## ZnCu2GeS2Se2 (space group Pmn21), (010) face, 13.2 Å slab
HSE06 results
remark: doubtful: it includes the strain energy of another functional's geometry
E_surf: 0.13 J/m²